DFT results

| formula | system | method | remark | result |
|---|---|---|---|---|
| the aqueous oxidation of the Si-H bond of Si(SiH3)3-H (a cluster model of silicon) by H2O2 with F⁻ | 3 further explicit waters, etchant at 1 mol/L, its parts already together, multistep oxidation | ωB97M-V/C-PCM//B3LYP-D4 | this method missed its lab check; the change with temperature is unreliable | log10 k (Eyring, per bond, k in s⁻¹, 80 °C, 1 M preassociated etchant) -7.5 |
| breaking of the Si-O bond in a cluster model of SiO2, Si(OSiH3)(OH)F-OSiH3, on reaction with HF in the aqueous phase | plus 3 explicit H2O, etchant conc. 1 M, proceeding associatively | r2SCAN-D4/SMD//B3LYP-D4 | this method missed its lab check; the change with temperature is unreliable | log10 of the Eyring rate constant per bond (s⁻¹) at 80 °C and 1 M etchant 5.3 |
| aqueous cleavage of the Si-O bond of Si(OH)2-O in the ring Si(OH)2O(Si(OH)2O)3 (a cluster model of SiO2) by acid hydrolysis with H3O⁺ | plus 3 explicit H2O, etchant conc. 1 M, proceeding associatively | PBE0-D3(BJ)/SMD//B3LYP-D4 | this method missed its lab check; the change with temperature is unreliable; probably too high, as the hydronium must stay beside the bond | log10 of the Eyring rate constant per bond (s⁻¹) at 80 °C and 1 M etchant -1.4; log10 of the Eyring rate constant per bond (s⁻¹) at 160 °C and 1 M etchant -0.8 |
| the aqueous cleavage of the Si-O bond of Si(C2H5)(OH)2-OSiH3 (a cluster model of a low-k film or a silane's monolayer) by HF | 3 further explicit waters, etchant at 1 mol/L, associative path | PBE0-D3(BJ)/SMD//B3LYP-D4 | this method missed its lab check; the change with temperature is unreliable | log10 of the Eyring rate constant per bond (s⁻¹) at 80 °C and 1 M etchant 1.0 |